At the PW91 level, wurtzite cadmium selenide in No. 186 (+1.6% biaxial (0001) strain at constant perpendicular cell length) shows a lowest optical-branch frequency at the BZ center (negative for an imaginary mode) of 36.07 cm⁻¹. According to DFT (PBEsol), InAlN2 in I-42d (+3.6% biaxial strain in the (001) plane, other dimensions held) has a lowest optical-branch frequency at the BZ center (negative for an imaginary mode) of 145.9 cm⁻¹.